Simulation summary

Within HSE06 hybrid DFT, hexagonal CuTcN2 (No. 187) is found to have a calculated band gap of 0.91 eV. Within r²SCAN+rVV10, ZrMo2O6 (P21/c) is found to have a ρ of 6.26 g cm⁻³, an energy above the convex hull of competing phases of 21 meV per atom, a crystal binding energy relative to isolated atoms of 6.58 eV atom⁻¹ and a density of states at the Fermi level of 0.11 per eV per atom. Mg3VN2Se2 (P21/m) was studied in r²SCAN+rVV10, where its cell volume per atom equals 15.4 A^3/atom. Within r²SCAN+rVV10, orthorhombic Li2CaB6Te2 (No. 41) is found to have a formation energy of -0.47 eV atom⁻¹. tetragonal Cu2ZnGe2 (No. 141) was studied in r2SCAN meta-GGA, where its ρ equals 7.16 g cm⁻³, its energy above the convex hull of competing phases equals 235 meV per atom, its crystal binding energy relative to isolated atoms equals 3.22 eV atom⁻¹ and its density of states at the Fermi level equals 0.31 per eV per atom. rhombohedral AlZrMoS5 (No. 166) was studied in r²SCAN+rVV10, where its calculated band gap equals 0.00 eV. Zn3O2 (Cm) was studied in r2SCAN meta-GGA, where its cell volume per atom equals 12.5 A^3/atom. Within r2SCAN meta-GGA, MnFe5B3 (Cmcm) is found to have a net magnetic moment μ of 1.57 μ_B/atom. orthorhombic LaAgRuO4 (No. 26) was studied in r2SCAN meta-GGA (remark: the magnetic order is undecided), where its maximum local magnetic moment equals 1.08 Bohr magnetons, its saturation magnetization equals 0.23 T, its abs(P(EF)) equals 100 % and its energy of the lowest non-ferromagnetic order relative to the ferromagnetic state equals 3 meV per magnetic atom. Within r²SCAN+rVV10, hexagonal La2MgSnTe6 (No. 194) is found to have a formation energy of -1.03 eV atom⁻¹. Within r2SCAN meta-GGA, Nb3Zn (Pm-3n) is found to have a cell volume per atom of 17.1 A^3/atom. orthorhombic NdCo2In (No. 51) was studied in r2SCAN meta-GGA, where its cell volume per atom equals 19.4 A^3/atom. Within r²SCAN+rVV10, monoclinic Ni3Sb4 (No. 10) (spin polarisation off) is found to have a ρ of 8.36 g cm⁻³, a crystal binding energy relative to isolated atoms of 3.91 eV atom⁻¹ and a density of states at the Fermi level of 0.488 per eV per atom. Within r2SCAN meta-GGA, Co3Al4 (R-3m) is found to have an E(lowest collinear) − E(spin spiral) of 0.0 meV per magnetic atom, an angle away from parallel or antiparallel alignment for the spiral's nearest rotating spins of 0.00 degrees and a turn angle per unit length of the magnetic spiral of 0 ° per nm. Ti4MoNi3 (Cmcm) was studied in r2SCAN meta-GGA, where its cell volume per atom equals 14.0 A^3/atom. orthorhombic Zr3TaMo2B2N4 (No. 38) was studied in r2SCAN meta-GGA, where its cell volume per atom equals 11.2 A^3/atom. Within r²SCAN+rVV10, orthorhombic Ti2CO2 (No. 65) is found to have a ρ of 4.62 g cm⁻³, an energy above the convex hull of competing phases of 63 meV per atom, a crystal binding energy relative to isolated atoms of 7.04 eV atom⁻¹ and a density of states at the Fermi level of 0.17 per eV per atom. Within r2SCAN meta-GGA, rhombohedral GaAlO3 (No. 148) is found to have a net magnetic moment μ of 0.00 μ_B/atom. Within r2SCAN meta-GGA, Co2IrB (Cmcm) is found to have a modulus of rigidity of 103 GPa and an E-modulus of 274 GPa. Within r²SCAN+rVV10, trigonal MgSb2SiTe6 (No. 143) (spin polarisation off) is found to have a formation energy of -0.27 eV atom⁻¹. Measurements on Au2S (Pn-3m) find a density of 11 g/cm³ (cubic, 298 K). cubic Au2S (No. 224) was studied in r²SCAN+rVV10, where its ρ equals 9.78 g cm⁻³ and its crystal binding energy relative to isolated atoms equals 3.60 eV atom⁻¹. Co2NbSi (Cm) was studied in r2SCAN meta-GGA, where its ρ equals 8.05 g cm⁻³, its energy above the convex hull of competing phases equals 110 meV per atom, its crystal binding energy relative to isolated atoms equals 5.55 eV atom⁻¹ and its density of states at the Fermi level equals 0.62 per eV per atom. orthorhombic RhSb (No. 62) was studied in r2SCAN meta-GGA, where its net magnetic moment μ equals 0.00 μ_B/atom. orthorhombic NaLiCdGe (No. 62) was studied in r2SCAN meta-GGA, where its net magnetic moment μ equals 0.00 μ_B/atom. Within r²SCAN+U, triclinic MgPdV2O6 (No. 1) is found to have a cell volume per atom of 10.9 A^3/atom. clinopyroxene SrMnGe2O6 was studied in r²SCAN+U, where its net magnetic moment μ equals 0.00 μ_B/atom. Within r²SCAN+U, monoclinic LiCo2F6 (No. 5) is found to have a calculated band gap of 0.86 eV. Within DFT (PBEsol), Sc2ZrFe4Ru2Sb3 (I4/mmm) is found to have a maximum local magnetic moment of 0.58 Bohr magnetons, a saturation magnetization of 0.00 T, an abs(P(EF)) of 0.00 % and an energy of the lowest non-ferromagnetic order relative to the ferromagnetic state of -10 meV per magnetic atom. orthorhombic MgNi3P2 (No. 59) was studied in r2SCAN meta-GGA, where its cell volume per atom equals 12.5 A^3/atom. Within r2SCAN meta-GGA, monoclinic In4Pa2O11 (No. 3) is found to have a net magnetic moment μ of 0.00 μ_B/atom. Within r²SCAN+U, hexagonal Fe5In3O12 (No. 194) is found to have a maximum local magnetic moment of 4.06 Bohr magnetons, a saturation magnetization of 0.00 T and an energy of the lowest non-ferromagnetic order relative to the ferromagnetic state of -195 meV per magnetic atom. cubic TiMoFe4 (No. 216) was studied in r2SCAN meta-GGA, where its net magnetic moment μ equals 1.57 μ_B/atom.